Calculated properties

| Formula | Symmetry | Theory | Formation energy [eV per atom] |
|---|---|---|---|
| SrRuCoAs2 | I-4m2, No. 119 | DFT-LDA | -0.67 |